We ran HSE06 (partly with r²SCAN force constants) + T-matrix and Boltzmann transport on a substitutional tellurium impurity in diamond cubic Si (Fd-3m, no. 227) (net charge +2 per defect, number density 1 x 10^20/cm^3, scattering by free charge carriers excluded) (remark: the same calculation in r2SCAN missed its lab check on dopants that give free carriers) and found that its average inverse relaxation time for phonon-defect scattering at 1 THz (force-constant change ΔK only) is 0.015 ns⁻¹, its average inverse relaxation time for phonon-defect scattering at 1.5 THz (force-constant change ΔK only) is 0.090 ns⁻¹, its average inverse relaxation time for phonon-defect scattering at 2 THz (force-constant change ΔK only) is 0.35 ns⁻¹, its average inverse relaxation time for phonon-defect scattering at 3 THz (force-constant change ΔK only) is 3.8 ns⁻¹, its average inverse relaxation time for phonon-defect scattering at 4 THz (force-constant change ΔK only) is 36 ns⁻¹ and its average inverse relaxation time for phonon-defect scattering at 6 THz (force-constant change ΔK only) is 21 ns⁻¹.

We ran r²SCAN + T-matrix and Boltzmann transport on platinum at the carbon position in 4H-SiC (polytype 4H, cubic (k) C site, charge state +2, N_def = 1E20 cm^-3, carrier scattering of phonons omitted) (remark: this method missed its lab check on dopants that give free carriers; the defect's scattering is probably a little low) and found that its average inverse relaxation time for phonon-defect scattering at 2 THz (force-constant change ΔK only) is 0.35 ns⁻¹, its average inverse relaxation time for phonon-defect scattering at 3 THz (force-constant change ΔK only) is 68 ns⁻¹, its average inverse relaxation time for phonon-defect scattering at 4 THz (force-constant change ΔK only) is 12 ns⁻¹, its average inverse relaxation time for phonon-defect scattering at 6 THz (force-constant change ΔK only) is 30 ns⁻¹, its average inverse relaxation time for phonon-defect scattering at 8 THz (force-constant change ΔK only) is 140 ns⁻¹ and its average inverse relaxation time for phonon-defect scattering at 12 THz (force-constant change ΔK only) is 130 ns⁻¹.

We ran r²SCAN + T-matrix and Boltzmann transport on calcium at the zinc position in ZnInGaO4 (R3m, no. 160) (ordered structure, neutral charge state, defect concentration 1×10²⁰ cm⁻³) (remark: this method missed its lab check; the real, disordered material conducts heat much less well) and found that its average inverse relaxation time for phonon-defect scattering at 0.5 THz (force-constant change ΔK only) is 0.028 ns⁻¹, its average inverse relaxation time for phonon-defect scattering at 1 THz (force-constant change ΔK only) is 0.40 ns⁻¹, its average inverse relaxation time for phonon-defect scattering at 1.5 THz (force-constant change ΔK only) is 3.2 ns⁻¹, its average inverse relaxation time for phonon-defect scattering at 2 THz (force-constant change ΔK only) is 10 ns⁻¹, its average inverse relaxation time for phonon-defect scattering at 3 THz (force-constant change ΔK only) is 47 ns⁻¹ and its average inverse relaxation time for phonon-defect scattering at 4 THz (force-constant change ΔK only) is 17 ns⁻¹.

When platinum at the gallium position in monoclinic Ga2O3 (octahedral Ga position, defect charge +1, N_defect = 1 x 10^20 cm^-3, carrier scattering of phonons omitted) is calculated with PBEsol (partly with r²SCAN force constants) + T-matrix and Boltzmann transport (remark: the same calculation in r2SCAN missed its lab check on dopants that give free carriers; the defect's scattering is probably a little low; the longest shear waves are probably too slow), the average inverse relaxation time for phonon-defect scattering at 1 THz (force-constant change ΔK only) is 0.16 ns⁻¹.

We ran HSE06 (partly with r²SCAN force constants) + T-matrix and Boltzmann transport on calcium at the aluminum position in sapphire (Al2O3) (net charge -1 per defect, number density 1 x 10^20/cm^3, scattering by free charge carriers excluded) (remark: the same calculation in r2SCAN missed its lab check on dopants that give free carriers; the defect's scattering is probably a little low) and found that its average inverse relaxation time for phonon-defect scattering at 2 THz (force-constant change ΔK only) is 0.50 ns⁻¹, its average inverse relaxation time for phonon-defect scattering at 3 THz (force-constant change ΔK only) is 2.8 ns⁻¹, its average inverse relaxation time for phonon-defect scattering at 4 THz (force-constant change ΔK only) is 11 ns⁻¹, its average inverse relaxation time for phonon-defect scattering at 6 THz (force-constant change ΔK only) is 120 ns⁻¹, its average inverse relaxation time for phonon-defect scattering at 8 THz (force-constant change ΔK only) is 120 ns⁻¹ and its average inverse relaxation time for phonon-defect scattering at 12 THz (force-constant change ΔK only) is 150 ns⁻¹.

When potassium at the indium position in bixbyite In2O3 (Ia-3, no. 206) (In(S6) site, q = -2, without phonon-carrier scattering, n_def = 1e20 cm⁻³) is calculated with r²SCAN + T-matrix and Boltzmann transport (remark: this method missed its lab check on dopants that give free carriers; the defect's scattering is probably a little low; rough, as an atom is too loosely held to be harmonic), the average inverse relaxation time for phonon-defect scattering at 0.5 THz (force-constant change ΔK only) is 0.035 ns⁻¹, the average inverse relaxation time for phonon-defect scattering at 1 THz (force-constant change ΔK only) is 0.79 ns⁻¹, the average inverse relaxation time for phonon-defect scattering at 1.5 THz (force-constant change ΔK only) is 49 ns⁻¹, the average inverse relaxation time for phonon-defect scattering at 2 THz (force-constant change ΔK only) is 18 ns⁻¹, the average inverse relaxation time for phonon-defect scattering at 3 THz (force-constant change ΔK only) is 59 ns⁻¹ and the average inverse relaxation time for phonon-defect scattering at 4 THz (force-constant change ΔK only) is 71 ns⁻¹.

We ran HSE06 (partly with r²SCAN force constants) + T-matrix and Boltzmann transport on In on B's site in cubic BAs (F-43m) (neutral, 1e20 defects/cm³) (remark: the same calculation in r2SCAN missed its lab check; from a small supercell, whose images affect the defect strongly) and found that its average inverse relaxation time for phonon-defect scattering at 1.5 THz (force-constant change ΔK only) is 0.21 ns⁻¹, its average inverse relaxation time for phonon-defect scattering at 2 THz (force-constant change ΔK only) is 0.73 ns⁻¹, its average inverse relaxation time for phonon-defect scattering at 3 THz (force-constant change ΔK only) is 6.3 ns⁻¹, its average inverse relaxation time for phonon-defect scattering at 4 THz (force-constant change ΔK only) is 110 ns⁻¹, its average inverse relaxation time for phonon-defect scattering at 6 THz (force-constant change ΔK only) is 67 ns⁻¹ and its average inverse relaxation time for phonon-defect scattering at 8 THz (force-constant change ΔK only) is 36 ns⁻¹.

When vanadium at the silicon position in beta-Si3N4 (defect conc. 1E20/cm3, q = -1, 2 unpaired e⁻, excl. free-carrier scattering) is calculated with HSE06 (partly with r²SCAN force constants) + T-matrix and Boltzmann transport (remark: the same calculation in r2SCAN missed its lab check on dopants that give free carriers; the defect's scattering is probably a little low; leaves out scattering by the defect's spin or reorientation; this method makes the pure crystal's conductivity far too high), the average inverse relaxation time for phonon-defect scattering at 2 THz (force-constant change ΔK only) is 0.86 ns⁻¹, the average inverse relaxation time for phonon-defect scattering at 3 THz (force-constant change ΔK only) is 12 ns⁻¹, the average inverse relaxation time for phonon-defect scattering at 4 THz (force-constant change ΔK only) is 22 ns⁻¹, the average inverse relaxation time for phonon-defect scattering at 6 THz (force-constant change ΔK only) is 160 ns⁻¹, the average inverse relaxation time for phonon-defect scattering at 8 THz (force-constant change ΔK only) is 150 ns⁻¹ and the average inverse relaxation time for phonon-defect scattering at 12 THz (force-constant change ΔK only) is 110 ns⁻¹.

When hydrogen at an interstitial site in zincite (ZnO) (net charge +1 per defect, number density 1 x 10^20/cm^3, scattering by free charge carriers excluded) is calculated with HSE06 (partly with r²SCAN force constants) + T-matrix and Boltzmann transport (remark: the same calculation in r2SCAN missed its lab check on dopants that give free carriers; the defect's scattering is probably a little low; the longest shear waves are probably too slow; rough, as an atom is too loosely held to be harmonic), the average inverse relaxation time for phonon-defect scattering at 0.5 THz (force-constant change ΔK only) is 0.17 ns⁻¹ and the average inverse relaxation time for phonon-defect scattering at 1 THz (force-constant change ΔK only) is 3.7 ns⁻¹.

We ran PBEsol (partly with r²SCAN force constants) + T-matrix and Boltzmann transport on boron at the oxygen position in periclase (MgO) (1E20 defects/cm3 of charge +3, B shifted off its lattice site (interstitial-like, adjacent vacancy), phonon scattering by carriers not included) (remark: the same calculation in r2SCAN missed its lab check on dopants that give free carriers; the defect's scattering is probably a little low) and found that its average inverse relaxation time for phonon-defect scattering at 2 THz (force-constant change ΔK only) is 10 ns⁻¹, its average inverse relaxation time for phonon-defect scattering at 3 THz (force-constant change ΔK only) is 49 ns⁻¹, its average inverse relaxation time for phonon-defect scattering at 4 THz (force-constant change ΔK only) is 180 ns⁻¹, its average inverse relaxation time for phonon-defect scattering at 6 THz (force-constant change ΔK only) is 230 ns⁻¹, its average inverse relaxation time for phonon-defect scattering at 8 THz (force-constant change ΔK only) is 230 ns⁻¹ and its average inverse relaxation time for phonon-defect scattering at 12 THz (force-constant change ΔK only) is 280 ns⁻¹.

When carbon at the aluminum position in AlSb (F-43m, no. 216) (net charge +1 per defect, number density 1 x 10^20/cm^3, scattering by free charge carriers excluded) is calculated with PBEsol (partly with r²SCAN force constants) + T-matrix and Boltzmann transport (remark: the same calculation in r2SCAN missed its lab check on dopants that give free carriers; the defect's scattering is probably a little low), the average inverse relaxation time for phonon-defect scattering at 0.5 THz (force-constant change ΔK only) is 0.025 ns⁻¹, the average inverse relaxation time for phonon-defect scattering at 1 THz (force-constant change ΔK only) is 0.81 ns⁻¹, the average inverse relaxation time for phonon-defect scattering at 1.5 THz (force-constant change ΔK only) is 26 ns⁻¹, the average inverse relaxation time for phonon-defect scattering at 2 THz (force-constant change ΔK only) is 92 ns⁻¹ and the average inverse relaxation time for phonon-defect scattering at 3 THz (force-constant change ΔK only) is 61 ns⁻¹.

We ran PBEsol (partly with r²SCAN force constants) + T-matrix and Boltzmann transport on Sb on Si's site in zinc-blende GeSi (F-43m) (ordered model, charge +1, no free-carrier scattering, 1e20 defects/cm³) (remark: the same calculation in r2SCAN missed its lab check on dopants that give free carriers; the real, disordered material conducts heat much less well) and found that its average inverse relaxation time for phonon-defect scattering at 0.5 THz (force-constant change ΔK only) is 0.0011 ns⁻¹, its average inverse relaxation time for phonon-defect scattering at 1 THz (force-constant change ΔK only) is 0.023 ns⁻¹, its average inverse relaxation time for phonon-defect scattering at 1.5 THz (force-constant change ΔK only) is 0.20 ns⁻¹, its average inverse relaxation time for phonon-defect scattering at 2 THz (force-constant change ΔK only) is 2.4 ns⁻¹, its average inverse relaxation time for phonon-defect scattering at 3 THz (force-constant change ΔK only) is 26 ns⁻¹ and its average inverse relaxation time for phonon-defect scattering at 4 THz (force-constant change ΔK only) is 14 ns⁻¹.

When a substitutional scandium impurity in cubic diamond (C) (net charge -1 per defect, number density 1 x 10^20/cm^3, scattering by free charge carriers excluded) is calculated with HSE06 (partly with r²SCAN force constants) + T-matrix and Boltzmann transport (remark: the same calculation in r2SCAN missed its lab check on dopants that give free carriers; from a small supercell, whose images affect the defect strongly), the average inverse relaxation time for phonon-defect scattering at 4 THz (force-constant change ΔK only) is 6.2 ns⁻¹, the average inverse relaxation time for phonon-defect scattering at 6 THz (force-constant change ΔK only) is 180 ns⁻¹, the average inverse relaxation time for phonon-defect scattering at 8 THz (force-constant change ΔK only) is 410 ns⁻¹, the average inverse relaxation time for phonon-defect scattering at 12 THz (force-constant change ΔK only) is 91 ns⁻¹, the average inverse relaxation time for phonon-defect scattering at 16 THz (force-constant change ΔK only) is 190 ns⁻¹ and the average inverse relaxation time for phonon-defect scattering at 24 THz (force-constant change ΔK only) is 130 ns⁻¹.

We ran PBEsol (partly with r²SCAN force constants) + T-matrix and Boltzmann transport on sodium at the indium position in zinc-blende InP (F-43m, no. 216) (net charge -2 per defect, number density 1 x 10^20/cm^3, scattering by free charge carriers excluded) (remark: the same calculation in r2SCAN missed its lab check on dopants that give free carriers; the defect's scattering is probably a little low) and found that its average inverse relaxation time for phonon-defect scattering at 0.5 THz (force-constant change ΔK only) is 0.33 ns⁻¹, its average inverse relaxation time for phonon-defect scattering at 1 THz (force-constant change ΔK only) is 56 ns⁻¹, its average inverse relaxation time for phonon-defect scattering at 1.5 THz (force-constant change ΔK only) is 73 ns⁻¹, its average inverse relaxation time for phonon-defect scattering at 2 THz (force-constant change ΔK only) is 56 ns⁻¹ and its average inverse relaxation time for phonon-defect scattering at 3 THz (force-constant change ΔK only) is 8.3 ns⁻¹.

When Pt on Al's site in wurtzite AlN (P63mc) (charge -3, Pt relaxed off the site, no free-carrier scattering, 1e20 defects/cm³) is calculated with r²SCAN + T-matrix and Boltzmann transport (remark: this method missed its lab check on dopants that give free carriers; the defect's scattering is probably a little low), the average inverse relaxation time for phonon-defect scattering at 2 THz (force-constant change ΔK only) is 1.1 ns⁻¹, the average inverse relaxation time for phonon-defect scattering at 3 THz (force-constant change ΔK only) is 7.3 ns⁻¹, the average inverse relaxation time for phonon-defect scattering at 4 THz (force-constant change ΔK only) is 58 ns⁻¹, the average inverse relaxation time for phonon-defect scattering at 6 THz (force-constant change ΔK only) is 170 ns⁻¹, the average inverse relaxation time for phonon-defect scattering at 8 THz (force-constant change ΔK only) is 210 ns⁻¹ and the average inverse relaxation time for phonon-defect scattering at 12 THz (force-constant change ΔK only) is 190 ns⁻¹.

When F on O's site in rutile SnO2 (P42/mnm) (charge +1, no free-carrier scattering, 1e20 defects/cm³) is calculated with r²SCAN + T-matrix and Boltzmann transport (remark: this method missed its lab check on dopants that give free carriers; the defect's scattering is probably a little low), the average inverse relaxation time for phonon-defect scattering at 1.5 THz (force-constant change ΔK only) is 0.20 ns⁻¹, the average inverse relaxation time for phonon-defect scattering at 2 THz (force-constant change ΔK only) is 0.82 ns⁻¹, the average inverse relaxation time for phonon-defect scattering at 3 THz (force-constant change ΔK only) is 9.6 ns⁻¹, the average inverse relaxation time for phonon-defect scattering at 4 THz (force-constant change ΔK only) is 14 ns⁻¹, the average inverse relaxation time for phonon-defect scattering at 6 THz (force-constant change ΔK only) is 23 ns⁻¹ and the average inverse relaxation time for phonon-defect scattering at 8 THz (force-constant change ΔK only) is 40 ns⁻¹.

We ran PBEsol (partly with r²SCAN force constants) + T-matrix and Boltzmann transport on antimony at the beryllium position in wurtzite BeO (net charge +1 per defect, number density 1 x 10^20/cm^3, scattering by free charge carriers excluded) (remark: the same calculation in r2SCAN missed its lab check on dopants that give free carriers; the defect's scattering is probably a little low) and found that its average inverse relaxation time for phonon-defect scattering at 3 THz (force-constant change ΔK only) is 420 ns⁻¹, its average inverse relaxation time for phonon-defect scattering at 4 THz (force-constant change ΔK only) is 280 ns⁻¹, its average inverse relaxation time for phonon-defect scattering at 6 THz (force-constant change ΔK only) is 190 ns⁻¹, its average inverse relaxation time for phonon-defect scattering at 8 THz (force-constant change ΔK only) is 110 ns⁻¹, its average inverse relaxation time for phonon-defect scattering at 12 THz (force-constant change ΔK only) is 130 ns⁻¹ and its average inverse relaxation time for phonon-defect scattering at 16 THz (force-constant change ΔK only) is 140 ns⁻¹.

We ran HSE06 (partly with r²SCAN force constants) + T-matrix and Boltzmann transport on gallium at the aluminum position in cubic AlAs (1 × 10²⁰ neutral defects per cubic centimeter) (remark: the same calculation in r2SCAN missed its lab check) and found that its average inverse relaxation time for phonon-defect scattering at 0.5 THz (force-constant change ΔK only) is 0.00011 ns⁻¹, its average inverse relaxation time for phonon-defect scattering at 1 THz (force-constant change ΔK only) is 0.0023 ns⁻¹, its average inverse relaxation time for phonon-defect scattering at 1.5 THz (force-constant change ΔK only) is 0.016 ns⁻¹, its average inverse relaxation time for phonon-defect scattering at 2 THz (force-constant change ΔK only) is 0.076 ns⁻¹, its average inverse relaxation time for phonon-defect scattering at 3 THz (force-constant change ΔK only) is 1.4 ns⁻¹ and its average inverse relaxation time for phonon-defect scattering at 4 THz (force-constant change ΔK only) is 0.74 ns⁻¹.

We ran PBEsol (partly with r²SCAN force constants) + T-matrix and Boltzmann transport on hydrogen at an interstitial site in α-Ge (net charge +1 per defect, number density 1 x 10^20/cm^3, scattering by free charge carriers excluded) (remark: the same calculation in r2SCAN missed its lab check on dopants that give free carriers; the host's gap nearly or wholly closes in this functional; rough, as an atom is too loosely held to be harmonic) and found that its average inverse relaxation time for phonon-defect scattering at 0.5 THz (force-constant change ΔK only) is 0.0046 ns⁻¹, its average inverse relaxation time for phonon-defect scattering at 1 THz (force-constant change ΔK only) is 0.094 ns⁻¹, its average inverse relaxation time for phonon-defect scattering at 1.5 THz (force-constant change ΔK only) is 17 ns⁻¹, its average inverse relaxation time for phonon-defect scattering at 2 THz (force-constant change ΔK only) is 36 ns⁻¹, its average inverse relaxation time for phonon-defect scattering at 3 THz (force-constant change ΔK only) is 16 ns⁻¹ and its average inverse relaxation time for phonon-defect scattering at 4 THz (force-constant change ΔK only) is 2.5 ns⁻¹.

When H on Sb's site in zinc-blende GaSb (F-43m) (charge -2, H relaxed off the site, like an interstitial beside a vacancy, no free-carrier scattering, 1e20 defects/cm³) is calculated with HSE06 (partly with r²SCAN force constants) + T-matrix and Boltzmann transport (remark: the same calculation in r2SCAN missed its lab check on dopants that give free carriers; the defect's scattering is probably a little low; from a small supercell, whose images affect the defect strongly; rough, as an atom is too loosely held to be harmonic), the average inverse relaxation time for phonon-defect scattering at 0.5 THz (force-constant change ΔK only) is 1.1 ns⁻¹, the average inverse relaxation time for phonon-defect scattering at 1 THz (force-constant change ΔK only) is 200 ns⁻¹, the average inverse relaxation time for phonon-defect scattering at 1.5 THz (force-constant change ΔK only) is 110 ns⁻¹, the average inverse relaxation time for phonon-defect scattering at 2 THz (force-constant change ΔK only) is 100 ns⁻¹ and the average inverse relaxation time for phonon-defect scattering at 3 THz (force-constant change ΔK only) is 140 ns⁻¹.

When arsenic at the boron position in BN (F-43m, no. 216) (1 × 10²⁰ neutral defects per cubic centimeter) is calculated with HSE06 (partly with r²SCAN force constants) + T-matrix and Boltzmann transport (remark: the same calculation in r2SCAN missed its lab check; from a small supercell, whose images affect the defect strongly), the average inverse relaxation time for phonon-defect scattering at 3 THz (force-constant change ΔK only) is 0.33 ns⁻¹, the average inverse relaxation time for phonon-defect scattering at 4 THz (force-constant change ΔK only) is 1.1 ns⁻¹, the average inverse relaxation time for phonon-defect scattering at 6 THz (force-constant change ΔK only) is 7.5 ns⁻¹, the average inverse relaxation time for phonon-defect scattering at 8 THz (force-constant change ΔK only) is 42 ns⁻¹, the average inverse relaxation time for phonon-defect scattering at 12 THz (force-constant change ΔK only) is 210 ns⁻¹ and the average inverse relaxation time for phonon-defect scattering at 16 THz (force-constant change ΔK only) is 130 ns⁻¹.

When fluorine at the arsenic position in zinc-blende InAs (charge state 0, off-center F resembling a vacancy-interstitial pair, defect density 1e20 cm⁻³) is calculated with HSE06 (partly with r²SCAN force constants) + T-matrix and Boltzmann transport (remark: the same calculation in r2SCAN missed its lab check; rough, as a distortion around the defect is nearly unstable), the average inverse relaxation time for phonon-defect scattering at 0.5 THz (force-constant change ΔK only) is 0.50 ns⁻¹, the average inverse relaxation time for phonon-defect scattering at 1 THz (force-constant change ΔK only) is 45 ns⁻¹, the average inverse relaxation time for phonon-defect scattering at 1.5 THz (force-constant change ΔK only) is 64 ns⁻¹ and the average inverse relaxation time for phonon-defect scattering at 2 THz (force-constant change ΔK only) is 84 ns⁻¹.